- HfZrPdAl (F-43m): PBEsol enthalpy of formation -0.21 eV/atom
- In3B3P5As (P3m1): PBE lattice parameter along the a axis 3.695 angstrom, cell parameter along the c axis 19.14 angstrom, ρ 4.451 g cm⁻³, average distance from each atom to its closest neighbor 2.194 angstrom, shortest center-to-vertex distance in the P coordination polyhedron 1.960 angstrom, distance from phosphorus to the furthest atom in its first coordination sphere 2.493 angstrom